DFT results

Compound & Symmetry & Case & Method & Remark & Result \\
\hline
LaTeO$_{4}$F & C2/m & neutral Te-site vacancy, supercell of 28 atoms & mTASK & - & net spin moment of the cell 2 μB; largest spin moment on one atom 0.888 μB \\
CsKLiAlH$_{6}$ & F-43m & - & DFT-r2SCAN & - & bulk modulus 29 GPa \\
Sc2N & P63mc & - & PET-OMAD-S (machine-learned potential) & without LO-TO splitting & top optical phonon 499 cm-1 \\
La-Co-Ga compound La$_{3}$Co$_{7}$Ga$_{2}$ & C2/m & Hg replacing Ga, 1/6 substitution & DFT-PBEsol & - & density of states within about 0.4 eV of the Fermi level 1.218 states/eV per atom; spin polarisation near the Fermi level -12.25 %; net spin moment of the cell 3.913 μB; largest spin moment on one atom 0.687 μB \\
Sc$_{3}$Cd$_{2}$InO$_{8}$ (scandium cadmium indium oxide) & Cm & - & DFT (LDA) & doubtful: it includes the strain energy of another functional's geometry & energy of formation -2.64 eV/atom \\
ditantalum silicide (Ta$_{2}$Si) & I4/mcm & Be replacing Si, dopant: Be, 25% & DFT (LDA) & - & density of states within about 0.4 eV of the Fermi level 0.528 states/eV per atom \\
Fe-Zn-Al compound Fe$_{2}$ZnAl & P4/mmm & Si replacing Al, 1/8 substitution & PBEsol+DMFT & - & largest lasting moment of a d shell in the paramagnet 1.646 μB; largest instantaneous moment of a d shell 2.179 μB \\
PtPdTe$_{3}$S & P3m1 & 2D sheet, layer count 1 & rVV10 & - & cleavage energy 0.93 J/m2 \\